| Compound | System | Theory | Remark | net Mo loading per cycle at T = 400 °C [atoms/nm²] |
|---|---|---|---|---|
| thermal ALD of Mo on Mo(110) from MoF6, then AlH3(N(CH3)3) | doses: 10 Pa for 2 s then 100 Pa for 10 s, with 5 s purges | a mean-field microkinetic model on RPBE//rev-vdW-DF2 (worse than guessing on published processes) | this model missed its lab check; some by-products' volatility is assumed; saturation is unsure, as dense layers rebuild the surface; the cycles deposit an excess of the co-reactant's metal, off the film's composition, with solid C favoured; the co-reactant alone keeps depositing its own metal | 15 |